Within rev-vdW-DF2, IrCl3* → IrCl2* + Cl* on Ir(111) already carrying 9.7 × 10¹⁴ O adatoms/cm² (in-plane cell area 1.03 nm²) (remark: the layer rearranges into a higher form than its reference, and a lower one may exist; the search may have missed a lower arrangement of the layer) is found to have an Ir–Cl distance in the transition state, breaking bond of 2.74 Å, a magnitude of the imaginary frequency at the transition state in the rigid-slab approximation of 71 cm^-1, a net QTAIM charge on the adsorbate in the transition state of -0.21 e and a ZPE correction to the forward barrier of -0.03 eV.